crystal	symmetry	theory	electronic specific heat coefficient γ [mJ/(mol K²)]
ZnIr2B2	#139	PBEsol with the coupling to phonons	1.77
InTi	#123	PBEsol with the coupling to phonons	4.53